DFT results

Q: What does r2SCAN+SOC give for a neutral Ir vacancy (next to 2 Ir, 8 Nb and 2 Rh) in Nb$_4$Ir$_3$Rh (Pmmm, #47) (32-atom cell)?
A: The density of states within about 0.4 eV of the Fermi energy is 0.824 states/eV per atom.

Task: estimate the optB88-vdW result for a neutral Se vacancy (site 1 of 7) in Cd$_6$HgSe$_7$ (R3m, #160) (42-atom cell, from the pure elements) (remark: doubtful: it includes the strain energy of another functional's geometry).
Answer: formation energy 2.2 eV

Task: estimate the SOGGA result for a neutral Se vacancy (next to 1 Al, 2 Cr and 1 Zn) in Zn$_2$Cr$_3$AlSe$_8$ (R-3m, #166) (28-atom cell) (remark: doubtful: the moment doesn't fit the electron count, so bands are partly filled on this k-mesh).
Answer: total spin moment per cell 19.78 Bohr magnetons and maximum spin magnetic moment on a single atom 3.321 Bohr magnetons

Task: estimate the OFR2 result for Co$_3$GaAl$_2$In (C2/m, #12).
Answer: density of states within about 0.4 eV of the Fermi energy 0.487 states/eV per atom, spin polarization near E$_F$ 12.97 % and maximum spin magnetic moment on a single atom 0.379 Bohr magnetons

Q: What does r²SCAN give for a neutral Rb interstitial in RbMgIrCl6 (P312) (27-atom cell)?
A: The total spin moment per cell is 1 Bohr magnetons and the maximum spin magnetic moment on a single atom is 0.224 Bohr magnetons.

Q: What does HSE give for K3ReC4N4O2 (P-1)?
A: The a is 6.451 Å, the unit cell dimension b is 7.002 Å and the lattice parameter c is 7.514 Å.

Q: What does GGA-PBEsol give for a neutral F interstitial in In$_3$AlAs$_2$Sb$_2$ (Amm2, #38) (32-atom cell, from the pure elements)?
A: The formation energy is -3.2 eV.

Q: What does DFT-LDA give for Sn$_3$Ge$_2$ (Imma, #74)?
A: The density of states within about 0.4 eV of the Fermi energy is 0.103 states/eV per atom.

Q: What does r²SCAN give for RuCoNi (Pmm2, #25)?
A: The magnetic moment is 0.9 μ_B/atom.

Q: What does r2SCAN+D3(BJ) give for neutral Ru on the Pt site in Ru$_2$PtAg (Cm, #8) (36-atom cell, from the pure elements)?
A: The formation energy is 0.6 eV.

Task: estimate the r²SCAN result for RuZn$_3$ (100) (I4/mmm, #139) (5.6 Å film).
Answer: E$_{vac}$ − E$_F$ 4.5 eV

Task: estimate the r²SCAN result for CoAg3Cu2 (C2/m).
Answer: density of states within about 0.2 eV of the Fermi energy 0.343 states/eV per atom, spin polarization near E$_F$ -22.89 % and maximum spin magnetic moment on a single atom 1.944 Bohr magnetons

Q: What does r²SCAN give for Cd$_3$Hg$_3$S$_2$Se$_4$ (P1, #1)?
A: The enthalpy of mixing ΔH$_{mix}$ from the Cc end members Cd$_3$SSe$_2$ and Hg$_3$SSe$_2$ is 0.897 meV per atom.

Q: What does r²SCAN give for a neutral Ru vacancy (site 2 of 3) in TiRu$_3$P$_2$ (Pmc2$_1$, #26) (24-atom cell)?
A: The average outward breathing displacement of the defect's nearest neighbours is -0.066 Å and the maximum atomic displacement in the host lattice is 0.356 Å.

Q: What does HSE give for a (101) film of LaRu$_2$Sb$_2$ (about 8 Å thick (on the ordered crystal's own axes), with P for the outermost Sb)?
A: The density of states within about 0.2 eV of the Fermi energy is 0.640 states/eV per atom.

Task: estimate the r²SCAN result for Na$_2$ThAg$_2$Se$_4$ (001) (C2/m, #12) (20.8 Å film).
Answer: surface energy σ 0.2 J/m²

Q: What does CAM-B3LYP give for SrCa$_2$V$_2$O$_8$ (C2/m, #12)?
A: The calculated band gap E$_g$ is 8.3 eV.

Q: What does r²SCAN give for MgScAu$_2$Si$_2$ (P-6m2, #187)?
A: The a is 4.189 Å and the lattice parameter c is 6.901 Å.

Task: estimate the HSE result for Sr2Pd4AuGa3 (P-4m2).
Answer: density of states within about 0.4 eV of the Fermi energy 0.380 states/eV per atom

Q: What does r²SCAN give for Hg$_2$Zn$_5$Se$_2$Te$_5$ (P1, #1)?
A: The a is 4.316 Å, the unit cell dimension b is 7.491 Å and the lattice parameter c is 12.95 Å.

Task: estimate the HSE result for NiIn$_3$ (100) (P4$_2$/mnm, #136) (16.9 Å film).
Answer: density of states within about 0.2 eV of the Fermi energy 0.365 states/eV per atom

Task: estimate the GAM result for CrTiSiN (R3m, #160) (remark: doubtful: it includes the strain energy of another functional's geometry).
Answer: formation energy per atom -0.5 eV/atom

Q: What does rMS-RPBEl give for GeSiC$_2$ (100) (Ama2, #40) (5.3 Å film)?
A: The valence band maximum below the vacuum level is 4.9 eV.

Q: What does revTPSS give for neutral Mo on the Os site in LiMoOsAl (F-43m, #216) (32-atom cell)?
A: The density of states within about 0.4 eV of the Fermi energy is 0.376 states/eV per atom.